Within RPBE//rev-vdW-DF2, CH3 on the (111) surface of iridium (remark: the same calculation in rev-vdW-DF2 missed its lab check on binding energies) is found to have a Gibbs adsorption energy within the harmonic approximation at 200 °C and 10 Pa of -0.50 eV, a Gibbs adsorption energy within the harmonic approximation at 300 °C and 10 Pa of -0.27 eV and a Gibbs adsorption energy within the harmonic approximation at 400 °C and 10 Pa of -0.05 eV. SiCl3F adsorption on Ni-terminated δ-Ni2Si(100), axes ordered b < a < c was studied in optB88-vdW//rev-vdW-DF2 (remark: the same calculation in rev-vdW-DF2 missed its lab check on binding energies), where its Gibbs adsorption energy within the harmonic approximation at 200 °C and 10 Pa equals 0.35 eV, its Gibbs adsorption energy within the harmonic approximation at 300 °C and 10 Pa equals 0.60 eV and its Gibbs adsorption energy within the harmonic approximation at 400 °C and 10 Pa equals 0.85 eV.